Computed values

## Ba2Co2O5 (space group P4/mmm)
r2SCAN+U results
formation energy: -2.0 eV/atom